Computed values

Calculations on the recoil ejection of SiCl from the surface of (100) silicon substrate, originally bare with buckled dimers in a p(2×2) pattern, that has taken up 5.1 × 10¹⁴ Cl atoms cm⁻² (SiCl recoiling as a unit along the outward normal, bound to the surface by 3 Si–Si bonds, its Si initially 1.94 Å below the uppermost atom, 1.18 nm² supercell at 0 K) with r2SCAN molecular dynamics (remark: not checked against measurements) yield an estimated outward kinetic energy Ek retained by SiCl after ejection by a recoil of 9.406 eV of 0.42 eV.